First-principles data

Calculations on Nb2MoWS2Se6 [Pmm2] (1 + 1 superlattice) with rVV10 yield a cell volume per atom of 21.5 Å³/atom. With DFT (PBEsol), we obtain for LiCuClBr [Pm] (2 + 2 superlattice) an average bond length from Cu to its 4 closest atoms of 2.371 Å and an average bond length from Li to its 4 closest atoms of 2.414 Å. With DFT (PBE), we obtain for HfZrTi2Nb2N6 [P3m1] (2 + 2 superlattice) an electronic density of states near the Fermi level (within about 0.4 eV) of 0.393 states/eV per atom. Calculations on TaNbN2 [Imm2] (3 + 3 superlattice) with DFT (PBE) yield a ΔE_f of -1.13 eV atom⁻¹. Calculations on PdIr [P-6m2] (1 + 1 superlattice) with RPBE yield a cell volume per atom of 15.1 Å³/atom. Calculations on a freestanding sheet of Ge2Sb2S5 (two layers, turned 180°, S over a deeper S) with PBE0@PBE yield a computed direct band gap of 1.336 eV. Calculations on Sc2NbVSi4 [Pm] (1 + 1 superlattice) with DFT (PBE) yield an average bond length from V to its 7 closest atoms of 2.625 Å and an average bond length from Nb to its 7 closest atoms of 2.651 Å. Calculations on a freestanding sheet of MoTe2 with DFT-LDA yield an electron affinity of 3.91 eV. Calculations on a freestanding sheet of CrSe2 with rVV10 yield an electronic density of states near the Fermi level (within about 0.2 eV) of 0.807 states/eV per atom, a spin polarization near E_F of 84.80 % and a maximum spin magnetic moment on a single atom of 2.353 μ_B. With PBE+D3(BJ), we obtain for a freestanding sheet of InGaS2 (two layers, parallel, S over a deeper S) (remark: doubtful) an ionization potential of 5.68 eV. Calculations on NbCr2RuCN [Pm] (2 + 2 superlattice) with HSE06 hybrid DFT yield a computed energy gap of 0.00 eV. Calculations on CuTaO3 [R-3c] with SevenNet-0+D3(BJ) (machine-learned potential) yield an elastic stiffness c44 of 78.10 GPa, a highest phonon frequency at q = 0 for the cell used in the calculation of 856.8 cm^-1, a ν (Hill average) of 0.374, a polycrystalline longitudinal sound velocity of 5.851 km/s, an isotropic aggregate V_S of 2.626 km/s and a Debye temperature (elastic) of 394.9 K.